DFT results

With HISS, we obtain for a Si dangling bond (backed by three O) with added S near the interface of SiO2 on Si0.75Ge0.25(110) strained to Si (4.3 Å from interface 2 on the amorphous SiO2 side) (remark: one site in one model; the site was built around H, so may be tight; a lower structure may be missing; not checked against measurements) an E_bind of S (isolated-atom reference, positive = stable against loss of the atom), same charge 0 with and without the atom of 3.55 eV, an E_bind of S (isolated-atom reference, positive = stable against loss of the atom), same charge -1 with and without the atom of 5.01 eV, an Eb vs. free S atom (EF = EV of Si0.75Ge0.25, positive when bound) of 2.77 eV, an Eb vs. free S atom (EF = Ev + Eg/2 in Si0.75Ge0.25, > 0 if bound) of 3.34 eV and a sulfur binding energy referenced to the isolated atom in the n-type limit (Fermi energy at the CBM of Si0.75Ge0.25, positive if favorable) of 4.06 eV.